CH<sub>3</sub>NHCHCH<sub>2</sub> on the (0001) surface of ruthenium; RPBE//rev-vdW-DF2 (remark: the same calculation in rev-vdW-DF2 missed its lab check on binding energies); harmonic ΔG<sub>ads</sub> at 200 °C, 10 Pa: 0.68 eV; harmonic ΔG<sub>ads</sub> at 300 °C, 10 Pa: 0.97 eV; harmonic ΔG<sub>ads</sub> at 400 °C, 10 Pa: 1.26 eV
CH3OH adsorbed on Si-terminated IrSi(011) (axes b < a < c); optB88-vdW//rev-vdW-DF2 (remark: the same calculation in rev-vdW-DF2 missed its lab check on binding energies); harmonic ΔG<sub>ads</sub> at 200 °C, 10 Pa: 0.26 eV; harmonic ΔG<sub>ads</sub> at 300 °C, 10 Pa: 0.50 eV; harmonic ΔG<sub>ads</sub> at 400 °C, 10 Pa: 0.74 eV
cyclo-CH(CH<sub>3</sub>)CH<sub>2</sub>CH<sub>2</sub>CH<sub>2</sub>CH<sub>2</sub> adsorbed on Ir(111); r²SCAN+rVV10//rev-vdW-DF2 (remark: the same calculation in rev-vdW-DF2 missed its lab check on binding energies); harmonic ΔG<sub>ads</sub> at 200 °C, 10 Pa: 0.20 eV; harmonic ΔG<sub>ads</sub> at 300 °C, 10 Pa: 0.46 eV; harmonic ΔG<sub>ads</sub> at 400 °C, 10 Pa: 0.71 eV
AlH2Cl adsorbed on Al-terminated Al3Ti(110); RPBE//rev-vdW-DF2 (remark: the same calculation in rev-vdW-DF2 missed its lab check on binding energies); harmonic ΔG<sub>ads</sub> at 200 °C, 10 Pa: -0.13 eV; harmonic ΔG<sub>ads</sub> at 300 °C, 10 Pa: 0.12 eV; harmonic ΔG<sub>ads</sub> at 400 °C, 10 Pa: 0.38 eV
Al(CH3CH(CH2)CH3)2(Me-amd) adsorbed on Al-terminated RuAl(100), Me-amd: N,N'-dimethylacetamidinate; rev-vdW-DF2 (remark: this method missed its lab check on binding energies); harmonic ΔG<sub>ads</sub> at 200 °C, 10 Pa: -0.16 eV; harmonic ΔG<sub>ads</sub> at 300 °C, 10 Pa: 0.19 eV; harmonic ΔG<sub>ads</sub> at 400 °C, 10 Pa: 0.54 eV
AlF3 adsorbed on Mo(321); rev-vdW-DF2 (remark: this method missed its lab check on binding energies); harmonic ΔG<sub>ads</sub> at 200 °C, 10 Pa: -1.41 eV; harmonic ΔG<sub>ads</sub> at 300 °C, 10 Pa: -1.17 eV; harmonic ΔG<sub>ads</sub> at 400 °C, 10 Pa: -0.92 eV
adsorbed Al(C<sub>2</sub>H<sub>5</sub>)<sub>3</sub> on Al/Sc-terminated Al<sub>3</sub>Sc(111); optB88-vdW//rev-vdW-DF2 (remark: the same calculation in rev-vdW-DF2 missed its lab check on binding energies); harmonic ΔG<sub>ads</sub> at 200 °C, 10 Pa: -0.10 eV; harmonic ΔG<sub>ads</sub> at 300 °C, 10 Pa: 0.19 eV; harmonic ΔG<sub>ads</sub> at 400 °C, 10 Pa: 0.47 eV
HCN adsorbed on Si/Ti-terminated C54-TiSi2(131) (axes a < b < c); RPBE//rev-vdW-DF2 (remark: the same calculation in rev-vdW-DF2 missed its lab check on binding energies; the surface itself rearranges); harmonic ΔG<sub>ads</sub> at 200 °C, 10 Pa: -0.05 eV; harmonic ΔG<sub>ads</sub> at 300 °C, 10 Pa: 0.21 eV; harmonic ΔG<sub>ads</sub> at 400 °C, 10 Pa: 0.47 eV
adsorbed H<sub>2</sub> on Al/Ni-terminated NiAl(110); optB88-vdW//rev-vdW-DF2 (remark: the same calculation in rev-vdW-DF2 missed its lab check on binding energies); harmonic ΔG<sub>ads</sub> at 200 °C, 10 Pa: 0.65 eV; harmonic ΔG<sub>ads</sub> at 300 °C, 10 Pa: 0.78 eV; harmonic ΔG<sub>ads</sub> at 400 °C, 10 Pa: 0.91 eV
adsorbed CH<sub>2</sub>CNH on Ni/Si-terminated NiSi(111); optB88-vdW//rev-vdW-DF2 (remark: the same calculation in rev-vdW-DF2 missed its lab check on binding energies); harmonic ΔG<sub>ads</sub> at 200 °C, 10 Pa: -1.12 eV; harmonic ΔG<sub>ads</sub> at 300 °C, 10 Pa: -0.83 eV; harmonic ΔG<sub>ads</sub> at 400 °C, 10 Pa: -0.54 eV
CH4 adsorbed on Si-terminated tetragonal WSi2(112); rev-vdW-DF2 (remark: this method missed its lab check on binding energies); harmonic ΔG<sub>ads</sub> at 200 °C, 10 Pa: 0.65 eV; harmonic ΔG<sub>ads</sub> at 300 °C, 10 Pa: 0.80 eV; harmonic ΔG<sub>ads</sub> at 400 °C, 10 Pa: 0.94 eV
C<sub>2</sub>H<sub>2</sub> adsorbed on the Si-terminated CoSi<sub>2</sub>(111) surface; RPBE//rev-vdW-DF2 (remark: the same calculation in rev-vdW-DF2 missed its lab check on binding energies); harmonic ΔG<sub>ads</sub> at 200 °C, 10 Pa: -0.54 eV; harmonic ΔG<sub>ads</sub> at 300 °C, 10 Pa: -0.27 eV; harmonic ΔG<sub>ads</sub> at 400 °C, 10 Pa: -0.01 eV